Cu4NaK3S4 (C2/m); HSE06; calculated E_gap: 1.54 eV
PdRhSc2 (Immm); PBEsol; density of states N(E) averaged over approximately EF ± 0.4 eV: 0.611 states/eV per atom; isotropic shear modulus μ (Hill approximation): 35.32 GPa; Young's modulus E in the Hill approximation: 97.63 GPa; isotropic Poisson ratio (VRH): 0.382; polycrystalline P-wave velocity: 5.001 km s⁻¹; aggregate shear-wave velocity VS: 2.185 km s⁻¹
Pb3Sn3S4Se2 (P-1), Au substituting for Sn (next to 3 S and 3 Se), 1 in 9; r2SCAN (remark: doubtful: the cells may differ in a second way, such as a distortion that only some of them made, so their differences needn't come from the stated change); ΔE_sub: 0.97 eV
SrCu4Sn2 (I4/mcm), (101) surface, 5.6 Å film; PBEsol; workfunction: 3.82 eV
Fe4YGe2, (100) slab, ≈7 Å thick, Ge → Pb substitution at the outermost Ge sites; BEEF-vdW; workfunction: 4.37 eV
Nb3CoS6 (P6_322), point defect Cd_Co, sublattice concentration 1/4; r2SCAN+rVV10; density of states N(E) averaged over approximately EF ± 0.4 eV: 0.372 states/eV per atom
InAlO2 (R-3m); HSE06; calculated highest occupied to lowest unoccupied eigenvalue gap: 0.037 eV
Lu4S5O3 (Cm); r2SCAN; ΔHf: -2.33 eV per atom
Bi2S3(0001) surface (R-3c), d_slab = 9.3 Å; PBEsol; E_surf: 0.39 J/m^2
NbTaZr4Si4 (P4/m); LAK; calculated E_gap: 0.00 eV
Ti3C2O (C2/m), neutral point defect v_C (site 3 of 3), relative to the pure elements, supercell of 36 atoms; BEEF-vdW (remark: doubtful: it includes the strain energy of another functional's geometry); energy of formation: 1.84 eV
ScCeSb(001) surface (I4/mmm), d_slab = 8.1 Å; r2SCAN; workfunction: 2.35 eV
ordered Mg0.5Hg0.5Te (Pmn2_1); PET-MAD-S 1.6 (machine-learned potential); ΔHf: -0.65 eV per atom
Au2Pt3Cr3 (Cmmm); PET-OMat-S (machine-learned potential) (remark: not the ground state; doubtful: the cell and its end members may not have kept one structure); mixing energy relative to Cr3Pt5 and Cr3Au5 in the Cmmm structure: 50.16 meV atom⁻¹
Co5Fe3 (I4/mmm); PBEsol; B0: 207 GPa
FeSi2 (P4/mmm), Pt substituting for Si, 1 in 16; r2SCAN; ΔE_sub: 0.12 eV
RuMoGe(11-20) surface (P-6m2), d_slab = 6.3 Å; rev-vdW-DF2; workfunction: 4.80 eV
NiTi2 (Fd-3m), point defect Mn_Ti (6-fold site), sublattice concentration 1/16; PBEsol; density of states N(E) averaged over approximately EF ± 0.4 eV: 1.429 states/eV per atom; near-EF spin polarization: -3.48 %; net magnetic moment of the simulation cell (spin only): 0.337 μ_B; largest single-site spin moment (m_max): 0.943 μ_B
Co2RhLa6 (P-31m); AM05; density of states N(E) averaged over approximately EF ± 0.2 eV: 0.907 states/eV per atom
Nb6C5N (P-31m), neutral point defect C_i, relative to the pure elements, supercell of 36 atoms; r2SCAN; energy of formation: 3.76 eV
Cu2HfSc3 (P4mm); SevenNet-l3i5 (machine-learned potential); B0: 69 GPa
KH3O2 (P21/c), Rb substituting for K, 1 in 8; PBEsol (remark: doubtful: the cell isn't fully relaxed); calculated largest energy gap near the Fermi level: 4.500 eV; calculated highest occupied to lowest unoccupied eigenvalue gap: 4.500 eV
PdSe2(001) surface (Pa-3), d_slab = 12.5 Å; r2SCAN; ⟨dNN⟩: 2.449 Å; distance between the top and bottom atomic planes of the slab: 11.03 Å; minimum nearest-neighbour distance: 2.370 Å
PtTi2, (100) slab, ≈8 Å thick, Pt → Ag substitution at the outermost Pt sites; PBEsol; ⟨dNN⟩: 2.694 Å; vertical distance between the top and bottom atoms: 6.588 Å; distance from a substituted site to the nearest host atom in the film: 2.795 Å